LaBi2O4I in P4/mmm, (001) surface; r2SCAN meta-GGA; surface formation energy: 0.28 J m-2
LaBiGa₂O₆(100) in Cmc2₁, #36; r2SCAN meta-GGA; surface formation energy: 0.77 J m-2
ordered W₀.₅Mo₀.₅B₄(101̄0) in P6̄m2, #187; r2SCAN meta-GGA; surface formation energy: 2.92 J m-2
TaW₂Mo₂(001) in I4/mmm, #139; r2SCAN meta-GGA; surface formation energy: 3.80 J m-2